[DFT (r2SCAN)] cubic perovskite NbO3Sr in No. 221, (001) biaxial strain, ε = -1%: density ρ = 5.839 g/cm³, average nearest-neighbor distance = 2.171 angstrom, smallest first-neighbour distance of oxygen = 1.999 angstrom, largest O–ligand distance in the first coordination shell = 2.033 angstrom, ε⊥ (normal to the (001) plane) = 0.652 %
[DFT (LDA)] monoclinic S2SeTeZn4 in No. 6, (001) biaxial strain, ε = -0.8%: mh* (harmonic average over directions) = 0.268 m_0